Calculated properties

PET-MAD-S 1.6 (machine-learned potential) predicts that tetragonal WO3 (space group P4/nmm, No. 129) (+3% uniaxial strain along [110], other dimensions held) has a minimum optical phonon frequency ω_min at the Γ point (imaginary modes negative) of -285.4 cm⁻¹. SevenNet-0 (machine-learned potential) gives Li4Cl3Br (space group P4/mmm) a minimum optical phonon frequency ω_min at the Γ point (imaginary modes negative) of -168.0 cm⁻¹. r2SCAN gives Y2ScInN4 (space group P4mm) a minimum optical phonon frequency ω_min at the Γ point (imaginary modes negative) of 96.15 cm⁻¹. MACE-MPA-0 (machine-learned potential) predicts that TiLuSi (space group P4/nmm, No. 129) has a minimum optical phonon frequency ω_min at the Γ point (imaginary modes negative) of 81.86 cm⁻¹. PBE+D3(BJ) gives MoSnS4 (space group P-6m2, No. 187) (+2% biaxial strain in the (0001) plane) a minimum optical phonon frequency ω_min at the Γ point (imaginary modes negative) of -25.12 cm⁻¹. PBE gives FeSn2H6 (space group Fm-3m, No. 225) a minimum optical phonon frequency ω_min at the Γ point (imaginary modes negative) of -59.74 cm⁻¹. SevenNet-l3i5 (machine-learned potential) gives BiMn2As (space group P-6m2, No. 187) a minimum optical phonon frequency ω_min at the Γ point (imaginary modes negative) of 106.5 cm⁻¹. PBEsol predicts that fluorite-type PtSn2 (space group Fm-3m) has a minimum optical phonon frequency ω_min at the Γ point (imaginary modes negative) of 130.4 cm⁻¹.